Simulation summary

[optB88-vdW//rev-vdW-DF2] SiHOH* → SiOH* + H* on Ru(0001) (remark: not checked against measurements; a bond is so stretched that an adsorbate may be little more than its pieces): ΔE of reaction with adsorbates at infinite separation = -0.16 eV
[rev-vdW-DF2//r2SCAN+rVV10] bare Mo(110), reaction CF3C2H4SH → C3H4F3S* + H* (by C-H scission), 1.12 nm² cell (remark: not checked against measurements): ΔE_rxn (separated reactants → adsorbed products, surface annealed) = -2.03 eV